| compound | symmetry | case | theory | remark | result |
|---|---|---|---|---|---|
| InGaAl5P7 | R3m | neutral Al-on-P antisite (site 5 of 7), 42-atom cell, from the pure elements | r2SCAN | doubtful: it includes the strain energy of another functional's geometry | formation energy 4.5 eV |
| orthorhombic Sr2Pt3NiAl4 | C222, no. 21 | potassium substitutional on strontium (K_{Sr}), 1/6 substitution | r2SCAN | - | lattice constant a 6.159 Å; lattice constant b 6.177 Å; lattice constant c 10.15 Å; mean distance from the doped site to its 17 nearest neighbours 3.364 Å; change in volume per atom -0.042 % |
| cubic YScInAl | F-43m, no. 216 | neutral aluminum on the yttrium site (Al_{Y}), 32-site supercell, all Δμ = 0 relative to the elemental phases | HSE06 | doubtful: it includes the strain energy of another functional's geometry | formation energy 1.1 eV |
| BiSb7O4S8 | I4mm | - | r²SCAN+D3(BJ) | - | onset of strong absorption (10 per μm) 0.819 eV; reflectance at 589 nm 50.90 %; refractive index at 589 nm 3.304; extinction coefficient at 589 nm 2.896; refractive index at 193 nm 1.241; extinction coefficient at 193 nm 2.284 |
| hexagonal CaPtGa | P-6m2, no. 187 | (11-20) surface, film 4.3 angstroms in thickness | PBEsol | - | surface energy 1.0 J/m2 |
| trigonal BaIrGaO6 | P312, no. 149 | neutral vacancy on the oxygen sublattice (V_{O}), 27-atom supercell | HSE06 | - | density of states within about 0.4 eV of the Fermi level 0.177 states/eV per atom |
| rhombohedral MgSc4PdCu2 | R-3m, no. 166 | (11-20) surface, film 9.3 angstroms in thickness | HSE12s | doubtful: it includes the strain energy of another functional's geometry | surface energy 1.2 J/m2 |
| tetragonal Fe4CoGa | P4/mmm, no. 123 | (110) surface, film 8.1 angstroms in thickness | PBEsol | - | magnetic moment 1.8 μB/atom |
| CaLa2CSn | P4/mmm | neutral Sn vacancy, 30-atom cell | HSE06 | - | density of states within about 0.4 eV of the Fermi level 0.267 states/eV per atom |
| Ag2Cu3 | P4/mmm | (110) surface, 7.9 Å film | HSE06 | doubtful | density of states within about 0.2 eV of the Fermi level 0.283 states/eV per atom |
| tetragonal ordered In0.5Ga0.5Te | I4/mcm, no. 140 | (101) surface, film 13.0 angstroms in thickness | MGGAC | - | ionization potential 4.3 eV |
| orthorhombic BaPtAl2 | Cmcm, no. 63 | - | PET-OMAD-S (machine-learned potential) | - | shear modulus (Hill average) 25.50 GPa; Young's modulus (Hill average) 66.84 GPa; Poisson's ratio (Hill average) 0.310; longitudinal speed of sound in a polycrystal 3.707 km/s; transverse speed of sound in a polycrystal 1.944 km/s; elastic Debye temperature 225.1 K |
| Ba2ZrFeO6 | Fm-3m | La substituting for Ba, 1 in 6 | vdW-DF-C09 | doubtful: it includes the strain energy of another functional's geometry | substitution energy -1.6 eV |
| rhombohedral Ni3InSnS2 | R-3m, no. 166 | germanium substitutional on indium (Ge_{In}), 1/4 substitution | PBEsol+DMFT | - | largest lasting moment of a d shell in the paramagnet 0.080 μB; largest instantaneous moment of a d shell 0.990 μB |
| monoclinic InGa4NAs4 | Cm, no. 8 | - | PET-OMAD-S (machine-learned potential) | - | formation energy -0.2 eV/atom |
| GeP | R-3m | sheet, 2 layers | optB86b-vdW | - | electron affinity 4.8 eV |
| BaMgF4 | - | (010) film, about 7 Å thick, with Cl for the outermost F | HISS | - | electron affinity 2.6 eV |
| rhombohedral CoPt2Cu2 | R3m, no. 160 | (11-20) surface, film 6.7 angstroms in thickness | PBEsol | - | surface energy 2.2 J/m2 |
| FrKCl2 | R-3m | - | HLE16 | doubtful | hole mass (harmonic mean over directions) 2.968 m_e |
| tetragonal YBiV2O8 | I-4m2, no. 119 | (100) surface, film 3.6 angstroms in thickness | PBEsol | - | electron affinity 3.9 eV |
| Y3Sc2In3N8 | Cm | neutral N vacancy (site 4 of 8), 32-atom cell | r2SCAN | - | mean outward shift of the defect site's first shell of neighbours 0.038 Å; largest shift of a host atom 0.064 Å |
| orthorhombic Fe3Pd13 | Amm2, no. 38 | copper substitutional on palladium (Cu_{Pd}) (site 3 of 7), 1/26 substitution | r2SCAN | - | density of states within about 0.4 eV of the Fermi level 0.720 states/eV per atom; spin polarisation near the Fermi level -47.80 %; largest spin moment on one atom 3.579 μB |
| Ta3Mo5 | R3m | - | rVV10 | - | density of states within about 0.4 eV of the Fermi level 0.588 states/eV per atom |
| Ti2Ta2CoRu3Al8 | Fmm2 | - | r2SCAN | - | formation energy -0.4 eV/atom |
| monoclinic InGa3Se3S | Pm, no. 6 | 2D slab, 2-layer stack | r²SCAN+D3(BJ) | - | hole mass (harmonic mean over directions) 2.960 m_e |
| tetragonal RbK2TeH | P4/mmm, no. 123 | arsenic substitutional on tellurium (As_{Te}), 1/8 substitution | r2SCAN | - | net spin moment of the cell 1 μB; largest spin moment on one atom 0.735 μB |
| monoclinic Pd4Ag3Cu | C2/m, no. 12 | gold substitutional on silver (Au_{Ag}) (next to 4 Ag and 8 Pd), 1/12 substitution | PBEsol | - | substitution energy -0.2 eV |
| rhombohedral PtPd2Te3Se3 | R3, no. 146 | 2D slab, 1 ML | HSE06+D3(BJ) | doubtful: this k-mesh is coarse for a metal | ionization potential 4.9 eV |
| triclinic ordered In0.5Al0.5Se | P-1, no. 2 | (100) surface, film 14.8 angstroms in thickness | HISS | - | ionization potential 5.3 eV |
| monoclinic ordered Ge0.4Si0.6 | C2/c, no. 15 | (100) surface, 8.7 Å thick hydrogen-passivated film | HSE06 | - | electron affinity 3.2 eV |
| LaFeSi2 | Cmcm | (100) surface, 6.2 Å film | optB88-vdW | - | density of states within about 0.2 eV of the Fermi level 0.637 states/eV per atom; spin polarisation near the Fermi level -15.22 %; largest spin moment on one atom 1.987 μB |
| monoclinic Ba2GaSnAs | P21/m, no. 11 | - | WC | doubtful: it includes the strain energy of another functional's geometry | formation energy -0.8 eV/atom |